zincblende SiGe [F4̄3m, #216], vacancy-O pair (V_{Si}–Oᵢ), alloy with ordered site occupancy, spin-only moment 0 μ_B at charge state 0, 1 μ_B at charge state -1 | HISS (remark: the same atoms are lower as another defect; this method missed its lab check) | transition level above valence band (0/-1): 0.65 eV | transition level below conduction band (0/-1): 0.70 eV
wurtzite CdS [P63mc], interstitial Pd | r²SCAN+rVV10 with HSE06 band edges (remark: a lower state may be missing; less sure for a partly filled d or f shell; a charge may not be stable) | transition level above valence band (+2/+1): 0.28 eV | transition level below conduction band (+2/+1): 1.95 eV
4H-SiC [P6₃mc, #186], F-Sc pair (F_{C}–Sc_{Si}), energetically preferred configuration in each charge state | r²SCAN (remark: its two charges lie on unlike sites or axes; not checked against measurements) | transition level above valence band (+1/0): 1.25 eV | pressure coefficient of the transition level's height above the valence band (+1/0): 9 meV/GPa | pressure coefficient of the transition level's depth below the conduction band (+1/0): -6 meV/GPa
YAl₃N₄ [Cm, #8], Ce substitutional on Y (Ce_{Y}), chemically ordered alloy | HSE06 (remark: less sure for a partly filled d or f shell; the host's gap may be too narrow; not checked against measurements) | transition level above valence band (+1/0): 2.28 eV | transition level below conduction band (+1/0): 1.45 eV
rhombohedral LaAlO3 [R-3c], Co on Al's site, in its lowest form at each charge | DD-r²SCAN (remark: a doubtful electronic state; not checked against measurements) | transition level above valence band (+1/0): 1.25 eV
MgAl₂O₄ spinel [Fd3̄m, #227], W in an interstitial position (Wᵢ) | G0W0 from r²SCAN + r²SCAN relaxation energies (remark: a lower state may be missing; the guest may have taken a host atom's site; spin-orbit coupling matters here, and is left out; less sure for a partly filled d or f shell; an unsure finite-size correction; the host's gap may be too narrow; not converged with the cell's size; not checked against measurements) | transition level above valence band (+6/+5): 1.50 eV
rutile (TiO₂), Hg substitutional on Ti (Hg_{Ti}), spin magnetic moments of 0 and 1 μB in charge states +2 and +1, respectively | HSE06 (remark: one charge is never the lowest (negative U); depends on the cell's size) | transition level above valence band (+2/+1): 0.91 eV | transition level below conduction band (+2/+1): 2.51 eV
InAl₃P₄ [P4̄3m, #215], Sb substitutional on In (Sb_{In}), chemically ordered alloy | DD-RSH-CAM | transition level above valence band (+2/+1): 1.39 eV | transition level below conduction band (+2/+1): 1.16 eV | transition level above valence band (+1/0): 1.79 eV | transition level below conduction band (+1/0): 0.76 eV | transition level above valence band (0/-1): 2.39 eV | transition level below conduction band (0/-1): 0.16 eV
As_W defect in a free-standing 2H-WSe₂ monolayer | rev-vdW-DF2 (remark: such values missed their lab check) | transition level above valence band (-1/-2): 2.02 eV | transition level below conduction band (-1/-2): -0.42 eV | transition level relative to the vacuum level (-1/-2): -3.29 eV
interstitially incorporated Co in amorphous Al₂SiO₅, cell average, taking the minimum-energy configuration from each cell | HSE06 on r²SCAN geometries (remark: not checked against measurements; a learned potential made the glass; charge or spin leaves the guest in some cells; an electronic state is unsure) | transition level above valence band (+3/+2): 0.05 eV
wurtzite GaN [P63mc], As on N's site next to Zn on Ga's site, in its lowest form at each charge | DD-r²SCAN (remark: the spin is unsure; not checked against measurements) | transition level above valence band (+1/0): 0.63 eV | pressure coefficient of the transition level's height above the valence band (+1/0): 3 meV/GPa | pressure coefficient of the transition level's depth below the conduction band (+1/0): 35 meV/GPa
Al8SbAs7 [F-43m], Nb on Al's site, an ordered alloy, on the 16e site with 4 As neighbours at a mean 2.48 Å | r²SCAN with HSE06 band edges (remark: less sure for a partly filled d or f shell; a charge may not be stable) | transition level above valence band (+2/+1): 0.05 eV | transition level below conduction band (+2/+1): 1.60 eV
HfZrO4 [Pc], Y on Zr's site, net spin 2 μB at charge +1 and 1 μB at charge 0 | HSE06 (remark: the same atoms are lower as another defect; the host itself traps this carrier about as well) | transition level above valence band (+1/0): 0.44 eV | transition level below conduction band (+1/0): 5.18 eV
O interstitial defect in a low-density amorphous InGaZnO₄ network (5.53 g cm⁻³), site whose q = 0 relaxed structure is a peroxide, cation distances 1.96 Å (Zn) and 2.13 Å (In) for one O, 2.18, 2.24 and 2.33 Å (all In) for the other | HSE06 (remark: a learned potential made the glass; not checked against measurements, and a related check on crystals missed; one site in one model; includes a lasting rearrangement of the glass) | transition level above valence band (0/-2): 1.66 eV
alpha-quartz SiO2 [P3221], Al on Si's site next to Zr on Si's site, net spin 1 μB at charge 0 and 0 μB at charge -1 | DD-r²SCAN (remark: the pair isn't bound at some charges) | transition level above valence band (0/-1): 3.38 eV | transition level below conduction band (0/-1): 7.20 eV
cubic Y2O3 [Ia-3], Ni on Y's site, on the Y site with 6 O neighbours at a mean 2.28 Å, net spin 1 μB at charge -2 and 0 μB at charge -3, in a metastable form at charge -3 | HSE06 (remark: it has rearranged away from the named sites; one charge would lose its carrier to a band; the host itself traps this carrier about as well) | transition level above valence band (-2/-3): 5.68 eV | transition level below conduction band (-2/-3): -0.02 eV
an extra Ag atom in amorphous SiOCN with 11% H, mean over cells' lowest sites | DD-PBE0 on r²SCAN geometries (remark: not checked against measurements; the glass is a bond-switching model) | transition level above valence band (+1/-1): 4.22 eV
alpha-quartz GeO₂, Ni substitutional on Ge (Ni_{Ge}) | HSE06 (remark: less sure for a partly filled d or f shell; the host's gap may be too narrow; this method missed its lab check) | transition level above valence band (-1/-2): 4.84 eV | transition level below conduction band (-1/-2): 0.75 eV
m-HfO₂, Ti-N pair (Ti_{Hf}–Nᵢ), total spin moment of 0 μB in the +3 charge state and 1 μB in the +2 charge state, with a metastable structure in the +2 charge state | HISS (remark: it has rearranged away from the named sites; this method missed its lab check) | transition level above valence band (+3/+2): 3.38 eV | transition level below conduction band (+3/+2): 3.19 eV
zincblende GaSb [F4̄3m, #216], K in an interstitial position (Kᵢ) | HSE06 + a hydrogenic model with r²SCAN's band mass (remark: an unsure finite-size correction; a lower state may be missing; spin-orbit coupling matters here, and is left out; this method missed its lab check) | transition level above valence band (+1/0): 0.88 eV | transition level below conduction band (+1/0): 0.00 eV
cubic Sc₂O₃ [Ia3̄, #206], F-F pair (F_{O}–F_{O}), energetically preferred configuration in each charge state | HSE06 (remark: the pair may not be bound; not checked against measurements) | transition level above valence band (+2/0): 5.02 eV | pressure coefficient of the transition level's height above the valence band (+2/0): 6 meV/GPa | pressure coefficient of the transition level's depth below the conduction band (+2/0): 2 meV/GPa
C [Fd-3m], N on C's site, net spin 1 μB at charge 0 and 0 μB at charge -1 | r²SCAN (remark: this method missed its lab check) | transition level above valence band (0/-1): 4.04 eV | transition level below conduction band (0/-1): 0.31 eV
PbZrO₃ [Pbam, #55], vanadium substitutional on Pb, 4h Wyckoff site, 8 O neighbours, mean distance 2.73 Å | HSE06 (remark: less sure for a partly filled d or f shell; the host's gap is unsure; this method missed its lab check) | transition level above valence band (+3/+1): 1.88 eV | transition level below conduction band (+3/+1): 2.04 eV | transition level above valence band (+1/0): 2.55 eV | transition level below conduction band (+1/0): 1.37 eV | transition level above valence band (0/-2): 3.55 eV | transition level below conduction band (0/-2): 0.38 eV
diamond cubic Si [Fd-3m], Se on Si's site next to interstitial Ni, net spin 1 μB at charge +1 and 0 μB at charge 0 | HSE06 | transition level above valence band (+1/0): 0.80 eV | transition level below conduction band (+1/0): 0.34 eV
1T-HfS₂, Ba substitutional on Hf (Ba_{Hf}) | HSE06 | transition level above valence band (+2/0): 0.71 eV | transition level below conduction band (+2/0): 1.16 eV
MgZn3Se4 [P-43m], As on Zn's site, an ordered alloy | r²SCAN with HSE06 band edges (remark: the host's gap may be too narrow) | transition level above valence band (+1/0): 1.75 eV | transition level below conduction band (+1/0): 0.89 eV | transition level above valence band (0/-1): 2.28 eV | transition level below conduction band (0/-1): 0.36 eV
diamond-cubic Ge [Fd-3m], In on Ge's site next to In on Ge's site, net spin 1 μB at charge -1 and 0 μB at charge -2 | DD-r²SCAN (remark: the pair isn't bound at some charges) | transition level above valence band (-1/-2): 0.57 eV | transition level below conduction band (-1/-2): 0.14 eV
rutile SnO₂ [P4₂/mnm, #136], Hg substitutional on Sn (Hg_{Sn}), energetically preferred configuration in each charge state | HSE06 (remark: not checked against measurements) | transition level above valence band (+1/0): 0.58 eV | pressure coefficient of the transition level's height above the valence band (+1/0): 22 meV/GPa | pressure coefficient of the transition level's depth below the conduction band (+1/0): 33 meV/GPa
ferroelectric LiTaO₃ [R3c, #161], Au substitutional on Ta (Au_{Ta}) | HSE06 (remark: spin-orbit coupling matters here, and is left out; less sure for a partly filled d or f shell; a charge may not be stable; the host's gap is unsure) | transition level above valence band (-2/-3): 3.50 eV | transition level below conduction band (-2/-3): 1.92 eV | transition level above valence band (-3/-4): 3.55 eV | transition level below conduction band (-3/-4): 1.88 eV
Al₂SbAs [P4̄m2, #115], Sn substitutional on As (Sn_{As}), chemically ordered alloy | r²SCAN+rVV10 with HSE06 band edges (remark: spin-orbit coupling matters here, and is left out; this method missed its lab check) | transition level above valence band (0/-1): 0.43 eV | transition level below conduction band (0/-1): 0.90 eV
Mg₃CdTe₄ [P4̄3m, #215], Sn substitutional on Te (Sn_{Te}), chemically ordered alloy | r²SCAN+rVV10 with HSE06 band edges (remark: spin-orbit coupling matters here, and is left out; a charge may not be stable; the host's gap may be too narrow) | transition level above valence band (-1/-2): 2.46 eV | transition level below conduction band (-1/-2): 0.30 eV
wurtzite AlN [P63mc], Hf on Al's site next to Zn on Al's site, in its lowest form at each charge | r²SCAN (remark: not checked against measurements) | transition level above valence band (+1/0): 0.08 eV | pressure coefficient of the transition level's height above the valence band (+1/0): 0 meV/GPa | pressure coefficient of the transition level's depth below the conduction band (+1/0): 42 meV/GPa